Calculated properties

Formula  Symmetry  Case  Functional  Lowest optical phonon at the zone centre (negative if imaginary) [cm⁻¹]
NiZnSe2  R-3m, rhombohedral  -1.6% biaxial strain in the (0001) plane  PBE  73.33